DFT results

Within rev-vdW-DF2, the dissociation of adsorbed Co(CO)2 into adsorbed Co(CO) and CO on the Al/Co-terminated CoAl(110) surface bearing 6.6 Al(CH3) per nm² (surface cell area 0.91 nm²) (remark: this method puts whole depositions too far uphill; the layer rearranges into a higher form than its reference, and a lower one may exist; an adsorbed state may be short-lived) is found to have a ΔE_rxn (species adsorbed separately) of -0.83 eV. the elementary reaction Al(C2H5)3Br(ads) + ZrBr3(ads) → Al(C2H5)2Br(ads) + Zr(C2H5)Br3(ads) on the Al-terminated (110) surface of ZrAl3 (D0_23) was studied in r2SCAN+rVV10//rev-vdW-DF2 (remark: this method puts whole depositions too far uphill), where its ΔE_rxn (species adsorbed separately) equals -1.23 eV. The reaction O-H* + O-Y(C5H5)2* → (O)2Y(C5H5)* + CpH (later ligand exchange; following O-H* + YCp3 → O-Y(C5H5)2* + CpH; the grafted Y is bonded to one O and one OH of the surface) on OH-covered bixbyite Y2O3(111), bridging OH site density 3.1 per nm² (1.94 nm² surface cell) was studied in HSE06-D3(BJ)//r2SCAN+rVV10 (remark: not checked against measurements), where its reaction energy to the separated products equals 1.77 eV, its energy change of reaction to the separated products at the most favorable site identified equals 1.64 eV and its reaction energy with products still adsorbed equals 1.75 eV. the elementary step Hf(N(CH3)2)4(NH2)* → Hf(N(CH3)2)4* + NH2* on the Hf/N-terminated HfN(100) surface was studied in r2SCAN+rVV10//rev-vdW-DF2 (remark: this method puts whole depositions too far uphill), where its ΔE_rxn (species adsorbed separately) equals 0.74 eV. Within r2SCAN on r2SCAN+rVV10 geometries, the reaction P-O + H2S → P-SH + H-O of one molecule with one P-O bond in borophosphosilicate glass with three B and two P to 14 Si (modelled as Si28B6P4O75) (lowest found in a search over such bonds) (remark: the same calculation in r2SCAN+rVV10 missed its lab check on reaction energies; the glass is a bond-switching model) is found to have a reaction energy relative to the gas-phase molecule and the pristine glass (negative = exothermic) of 0.24 eV. The etch step (*Ge)GeF3 + Br2(g) → *GeBr + GeBrF3(g) (Br2 breaking the last Ge-Ge back bond; once the site has reacted with 2 F2) on F-terminated Ge(110) with one F per top-layer Ge atom (1.36 nm² surface cell) was studied in HSE06-D3(BJ)//r2SCAN+rVV10 (remark: not checked against measurements), where its overall reaction energy, separated reactants to separated products equals -2.26 eV. The reaction Al-O-H* + Zr(NMe2)4 → Al-O-Zr(NMe2)3* + HNMe2 (next cycle's ligand exchange; following O-H* + AlMe3 → O-AlMe2* + CH4 and then O-AlMe2* + H2O → O-AlMe(OH)* + CH4 and then O-AlMe(OH)* + H2O → O-Al(OH)2* + CH4; the grafted Al is bonded to one O and one OH of the surface) on α-cristobalite SiO2(101) with 4.9 single silanols per nm² (1.63 nm² cell) was studied in rev-vdW-DF2//r2SCAN+rVV10 (remark: not checked against measurements; other bonds change too; the starting surface has a lower form), where its overall reaction energy ΔE (isolated reactants → isolated products) equals -1.06 eV, its reaction energy from isolated reactants to adsorbed products (before desorption) equals -2.78 eV and its energy change on desorption of the product molecule (adsorbed → gas) equals 1.72 eV. Within RPBE//rev-vdW-DF2, the reaction cyclo[C(CH3)N(CH3)SiHN(CH3)]* → SiHN(C(CH3)(NCH3))(CH3)* on Ni/Si-terminated NiSi(010) (axes b < a < c) (remark: not checked against measurements) is found to have a ΔE_rxn (species adsorbed separately) of -0.14 eV. The reaction SiHCl* → SiH* + Cl* (decomposition of an adsorbed fragment; the group's Cl moves to a surface Ge atom that is three or more bonds from its site) bridging neighbouring atoms of two dimers in one row (Ge and Ge) on otherwise unpassivated Si(001)-(2×1) with Ge in the topmost layer (2.36 nm² surface cell) was studied in RPBE//r2SCAN+rVV10 (remark: not checked against measurements; the reference surface relaxed to a lower form), where its energy of reaction equals 0.32 eV. the reaction Ta(CH3O)2(NH2)* + H* → Ta(CH3O)(NH2)* + CH3OH* on N-terminated ε-TaN(10-11) was studied in r2SCAN+rVV10//rev-vdW-DF2 (remark: this method puts whole depositions too far uphill), where its ΔE_rxn (species adsorbed separately) equals 1.52 eV. the elementary step HCHO* → HCO* + H* on EtCp-covered Ir(111) (1.9 EtCp nm⁻²) (surface cell area 1.61 nm²) was studied in r2SCAN+rVV10//rev-vdW-DF2 (remark: not checked against measurements), where its ΔE_rxn (species adsorbed separately) equals -0.46 eV. The ligand transfer F* + AlCl(CH3)2 → CH3* + AlFCl(CH3), which hands CH3 to a top Al atom (originally bonded to 2 O and 2 F; already with 2 CH3 in place of as many F) on fluorinated alpha-Al2O3(0001), 10.2 F/nm² (1.37 nm² surface cell) was studied in rev-vdW-DF2//r2SCAN+rVV10 (remark: not checked against measurements; other bonds change too; the product has a lower form; the starting surface has a lower form), where its overall reaction energy, separated reactants to separated products equals 3.21 eV and its energy of the desorbed gaseous product relative to its adsorbed state equals 2.19 eV. the reaction Ni(iPr-amd)* + H* → Ni* + HiPr-amd* on Al-terminated NiAl(100) (HiPr-amd: N,N'-diisopropylacetamidine, iPr-amd: N,N'-diisopropylacetamidinate) was studied in RPBE//rev-vdW-DF2 (remark: this method puts whole depositions too far uphill), where its ΔE_rxn (species adsorbed separately) equals -0.04 eV. Within RPBE//rev-vdW-DF2, the elementary step CHCHCHCHCHCCHCH* → CHCHCHCHCCHCH* + CH* over Al/Cu-terminated η2-CuAl(001) with lattice axes ordered b < c < a (remark: not checked against measurements) is found to have a ΔE_rxn (species adsorbed separately) of 0.47 eV. Within RPBE//r2SCAN+rVV10, the ligand transfer F* + SiCl(CH3)3 → Cl* + SiF(CH3)3, which hands Cl to a top Al atom (originally bonded to 6 F) on α-AlF3(01-12) at its sixfold site (1.92 nm² cell) (remark: not checked against measurements; the product has a lower form) is found to have an overall reaction energy, separated reactants to separated products of 1.04 eV and an energy of the desorbed gaseous product relative to its adsorbed state of 0.29 eV. the reaction Si2H6* → 2 SiH3* on Si-terminated PtSi(011) (axes b < a < c) precovered with 6.3 Cl per nm² (1.58 nm² cell) was studied in optB88-vdW//rev-vdW-DF2 (remark: not checked against measurements; the surface itself rearranges), where its ΔE_rxn (species adsorbed separately) equals -0.39 eV. Within rev-vdW-DF2, SiCl4(ads) → SiCl3(ads) + Cl(ads) on Ni-terminated δ-Ni2Si(100) (axes b < a < c), Si-precovered at 15.3 nm⁻² (surface cell area 1.05 nm²) (remark: not checked against measurements) is found to have a ΔE_rxn (species adsorbed separately) of -0.90 eV. Within rev-vdW-DF2 on r2SCAN+rVV10 geometries, the reaction Si-N + HCl → Si-Cl + H-N of one molecule with one Si-N bond in hydrogenated amorphous silicon carbonitride (SiCN:H) with 21% H (modelled as Si46N32C26H28) (mean over 3 typical bonds) (remark: the same calculation in r2SCAN+rVV10 missed its lab check on reaction energies; the glass is a bond-switching model; this glass's gap and easiest reactions may be those of defects; many such bonds gave no path; at some sites the attacked bond doesn't fully break) is found to have a reaction energy relative to the gas-phase molecule and the pristine glass (negative = exothermic) of 0.85 eV. the reaction CH3CH2CH* → CH3CH2C* + H* on Si/Ti-terminated Ti5Si3(0001) was studied in r2SCAN+rVV10//rev-vdW-DF2 (remark: not checked against measurements; run without spin, with rev-vdW-DF2's change with spin added; the program warned about an electronic state), where its ΔE_rxn (species adsorbed separately) equals -1.18 eV. The etch step *Al + *NH2 + HBr(g) → *Al-Br + NH3(g) (HBr turning NH2 into NH3; once the site has reacted with 1 HBr) on AlN(10-10), with one OH on each top Al and one H on each top N (0.93 nm² cell) was studied in RPBE//r2SCAN+rVV10 (remark: not checked against measurements; the surface is metastable, as it has a lower form), where its overall reaction energy (isolated reactants to isolated products) equals 0.48 eV. Within r2SCAN+rVV10//rev-vdW-DF2, the formation of CH3CN* and CH2* from CH3C(CH2)N* on the Si-terminated (111) face of CoSi2 precoated with silicon at 16.1 at./nm² (surface cell area 1.12 nm²) (remark: not checked against measurements) is found to have a ΔE_rxn (species adsorbed separately) of 1.38 eV. Within r2SCAN+rVV10, the etch step (*N)2(*NH)SiF + HF(g) + HF(g) → (*N)2SiF2···*NH2 + HF(g) (HF adding across the Si-N back bond (to *NH), with a second HF as the proton's relay) on amorphous Si3N4 surface with 4.3 F/nm² and 4.3 NH/nm² (at the Si initially bonded to F (1.59 Å) and three N (1.69, 1.80 and 1.84 Å), 1.16 nm² cell) (remark: not checked against measurements; its edge-sharing tetrahedra may be unusually reactive; one patch of a glass that a learned potential made; one site of one small amorphous model; other bonds change too; the surface is metastable, as it has a lower form) is found to have an overall reaction energy (isolated reactants to isolated products) of -2.92 eV. Within RPBE//rev-vdW-DF2, the reaction Si2H6* → 2 SiH3* on Ru(10-15) precovered with 8.9 O per nm² (1.35 nm² cell) (remark: not checked against measurements; it may split as it lands; the layer rearranges into a higher form than its reference, and a lower one may exist; the search may have missed a lower arrangement of the layer) is found to have a ΔE_rxn (species adsorbed separately) of -2.02 eV. the reaction Si3H8* → SiH3SiH2* + SiH3* on Si-terminated C54-TiSi2(111) precovered with 1.7 C6H6 per nm² (1.82 nm² cell) was studied in RPBE//rev-vdW-DF2 (remark: not checked against measurements; a pose with a barely broken bond is lower; an adsorbed state may be short-lived; it may split as it lands), where its ΔE_rxn (species adsorbed separately) equals -0.34 eV.